DFT results

4H-SiC (space group P63mc), Co migration by the interstitial mechanism, path: the lowest for long-range travel within one plane, charge +1 | r2SCAN meta-GGA (remark: the supercell may bias an open shell's anisotropy; not checked against measurements) | rate of change of the diffusion barrier with equibiaxial tensile strain in the (001) plane: -90 meV/% | minimum strain derivative of the migration barrier over orientations, uniaxial stress along [100] (tensile strain positive): -93 meV/% | (∂E_m/∂ε)_max over orientations, uniaxial stress along [100], tension positive: 20 meV/%